Simulation summary

DFT (PBEsol) run on Si4H, sheet finished: ionization potential = 4.7 eV
DFT (PBE) run on HfTa2C3 [P-3m1], neutral V(Ta) defect, cell size N_atoms = 24 finished: mean radial displacement of the defect's first coordination shell (positive outward) = 0.059 angstrom, largest host-atom relaxation distance = 0.070 angstrom
HSE06@PBE run on polar orthorhombic HfO2 [Pca21] finished: calculated energy band gap = 6.3 eV; vs lab value: HfO2 (phase not stated): band gap = 6.0 eV (gate dielectric)
PBE+D3(BJ) run on Sn2PtSSe5 [Cm], As(Se) defect (site 2 of 3), As doping level: 20% finished: calculated energy of the lowest unoccupied state relative to the highest occupied state = 0.000 eV